Calculated properties

crystal, case, theory, remark, result
N3≡Si• dangling bond near the Si₃N₄/Al₀.₂₅Ga₀.₇₅N polar-face interfaces, "1.0 Å into the amorphous Si3N4 from interface 2, the N face, (000-1), of Al0.25Ga0.75N against Si3N4, total charge 0, reaction: Si-H → bare Si + H on a nearby anion", HISS, one path at one site in one model; a route with other bond changes is lower; not checked against measurements, forward barrier 3.14 eV; reverse barrier 1.39 eV
breakdown of CH₃NH₂ already adsorbed on iridium (111) into CH₃* and NH₂*, -, harmonic transition-state theory on rev-vdW-DF2, "this method missed its lab check on barriers; a stray imaginary mode, so a lower structure may lie near", "log10 of the forward rate constant in s⁻¹ (200 °C) -12.1; log10 of the forward rate constant in s⁻¹ (300 °C) -7.6; log10 of the forward rate constant in s⁻¹ (400 °C) -4.4; log10 of the backward rate constant in s⁻¹ (300 °C, per site at unit coverages) -6.9; log10 of the reaction probability per collision from the gas (300 °C) -11.9"